First-principles data

Task: estimate the MACE-MPA-0 (machine-learned potential) result for monoclinic SnPbGe4S2Te4 (#8).
Answer: G_VRH 12.69 GPa, polycrystalline Young's modulus (Hill) 33.64 GPa, highest Gamma-point phonon wavenumber of the calculated cell 212.0 1/cm, mixing energy relative to SnGe2STe2 and PbGe2STe2 in the P3m1 structure -2.540 meV per atom, Poisson's ratio ν_H in the Hill approximation 0.325 and longitudinal wave speed c_L in a polycrystal 2.896 km/s

Task: estimate the DFT (LDA) result for orthorhombic LaNi2PC (#63).
Answer: calculated electronic band gap 0.00 eV

Q: What does DFT-PBEsol give for tetragonal InGaAl2P4 (#111) (under uniaxial strain of +1.6% in the [001] direction)?
A: The volume per atom is 21.6 Å3/atom.

Task: estimate the TASK result for tetragonal YAlSbAsO8 (#119).
Answer: CBM effective mass 0.51 m0